{"compound": "KAgF2", "space_group": "Pmma", "method": "PBEsol", "volume [Å³ per atom]": 16.1}